Computed values

Formula; Space group; System; Method; Remark; Bulk elastic modulus [GPa]
CsUF6; R-3; -; optPBE-vdW; -; 17
Sc6CN2; C2/m; -; DFT-PBEsol; -; 100
V4Cd5O12; C2/c; -; MACE-MPA-0 (machine-learned potential); -; 135
Hf2Co; I4/mcm; -; PET-OMat-S (machine-learned potential); -; 133
Ag7Cu; Fm-3m; -; SevenNet-0 (machine-learned potential); -; 93
Fe2Co3Ga; Cmmm; -; PET-OMat-S (machine-learned potential); -; 176
Ag3Pd3Sn2; R3m; -; PET-MAD-S 1.6 (machine-learned potential); -; 113
La2NiSn; Pnma; -; DFT-PBEsol; -; 57
Cd3Hg2Te5; Imm2; -; BEEF-vdW; -; 31
VAs2; I4/mmm; -; vdW-DF3-opt1; -; 94
VWB4; Pmmm; -; DFT-PBEsol; -; 322
MoAu5; Cmmm; with the lattice vectors of MoRh5; DFT-r2SCAN; -; 476
IrRhNi2Al4; R-3m; -; PET-OMat-S (machine-learned potential); -; 179
GeSnTe2; P4/mmm; -; PET-OMat-S (machine-learned potential); -; 42
Pb2Cd2SnSe5; R-3m; R-3m order with 25% unlike pairs; PET-OMat-S (machine-learned potential); -; 51
ScAgCuAl; F-43m; -; PET-OMat-S (machine-learned potential); -; 100
Hf2Zr2CN3; P3m1; -; MACE-MPA-0 (machine-learned potential); -; 249
VPdGa; P6_3/mmc; -; DFT-PBEsol; "not the ground state; doubtful"; 183
TaNbAs2; Imm2; -; DFT (LDA); -; 192
V2CrMo; P4/mmm; with the lattice vectors of V2CrMn; DFT-r2SCAN; -; 354
NaCa4Ta3O12; Im-3m; -; DFT-PBEsol; -; 147
Fe3Co5; Pmmm; -; MACE-MPA-0 (machine-learned potential); -; 204
Pb2GeI6; R-3m; -; r²SCAN+rVV10; -; 15
NiPdSi2O8; Imm2; -; PET-MAD-S 1.6 (machine-learned potential); -; 262
Ga6NP4As; P3m1; -; DFT-PBEsol; -; 87
AuAlSiSe4; I-4; -; DFT-PBEsol; -; 43
Cu7Pb; Fm-3m; -; DFT-r2SCAN; -; 130
Ag3AuS2; R32; -; DFT-r2SCAN; -; 48
Re8Ge; I4/mmm; -; DFT-PBEsol; -; 314
K5CuP2; R-3m; -; DFT-PBEsol; -; 21
In5Ga2As7; R3m; -; DFT-r2SCAN; -; 60
Ni2AuSn2; P3m1; -; PET-OMat-S (machine-learned potential); -; 115